| formula | space group | case | theory | remark | result |
|---|---|---|---|---|---|
| aqueous cleavage of the Ge-O bond of GeH(GeH3)2-OH (a cluster model of germanium) by F⁻ | - | 3 further explicit waters, etchant at 1 mol/L, associative path | r2SCAN-D4/SMD//B3LYP-D4 | this method missed its lab check; in ωB97M-V/SMD it lies below a neighboring minimum, so is no barrier from that side | ΔG of TS2 vs. separated reactants (H transfer, 25 °C) 64.4 kJ mol⁻¹ |
| 4H-silicon carbide | P6_3mc | magnesium substituting for silicon, 4H polytype, quasi-cubic (k) Si site, charge -2, no free-carrier scattering, 1e20 defects/cm³, 300 K, relaxation-time approximation | r2SCAN + T-matrix and Boltzmann transport | this method missed its lab check on dopants that give free carriers; the defect's scattering is probably a little low | frequency below which phonons contribute 50% of κL 3.9 THz; phonon MFP at 50% thermal conductivity accumulation 1000 nm |
| pair of neutral Mn and Cd atoms in vacuum | - | lowest electronic state found | scalar-relativistic r2SCAN | - | E(HOMO) at a distance of 2.2 Å -3.16 eV; E(HOMO) at a distance of 2.4 Å -3.73 eV; E(HOMO) at a distance of 2.6 Å -3.86 eV; E(HOMO) at a distance of 2.8 Å -3.98 eV; E(HOMO) at a distance of 3 Å -4.09 eV |
| CHCCHCO(ads) → CHCCHC(ads) + O(ads) on the Rh(111) surface | - | - | RPBE//rev-vdW-DF2 | not checked against measurements | reaction energy at infinite separation of the adsorbed species 0.24 eV |
| clean W(110) single-crystal surface | - | ordered monolayer of the alcohol C8H18O (R-OH → RO* + ½ H2, R = octyl), 4.04 molecules per nm², 2 per cell | optB88-vdW on rev-vdW-DF2 geometries | not checked against measurements; noisy by about 0.05 eV | substrate workfunction (WF) before SAM deposition 5.06 eV |
| fcc copper | - | migration of the carbon interstitial, path: the lowest for long-range travel | DFT (r2SCAN) | - | barrier height for migration 1.14 eV |
| hafnium oxide | - | O recoil, monoclinic baddeleyite structure, axes a < b < c, β = 99°, bonded to 4 Hf, 192-atom cell at 0 K, kicked along [0.99 -1 -0.94], 71° from pointing at a bonded neighbour, on a line that passes 0.1 Å from the O atom 3.6 Å ahead | r2SCAN molecular dynamics | - | peak kinetic energy of the most energetic secondary recoil for a primary recoil of 11.9 eV 2.3 eV |
| wurtzite gallium nitride | P6_3mc | molybdenum substituting for gallium, charge +1, 2 unpaired electrons, no free-carrier scattering, 1e20 defects/cm³, 300 K, relaxation-time approximation | PBEsol (partly with r2SCAN force constants) + T-matrix and Boltzmann transport | the same calculation in r2SCAN missed its lab check on dopants that give free carriers; the defect's scattering is probably a little low; leaves out scattering by the defect's spin or reorientation; from a small supercell, whose images affect the defect strongly | frequency below which phonons contribute 50% of κL 2.2 THz; phonon MFP at 50% thermal conductivity accumulation 590 nm |